With GGA-PBE, we obtain for the (100) facet of tetragonal zirconium dioxide (9.1 Å thick film) an ionization potential of 5.07 eV.